First-principles data

F at the Σ5 CSL twist boundary on the (001) plane of fcc Rh, GB solute coverage = 1.38 atoms nm⁻²
functional: DFT (r2SCAN)
remark: this method missed its lab check
energy change on moving the solute from its most stable bulk Rh site to the most stable segregation site (negative if bound): -1.37 eV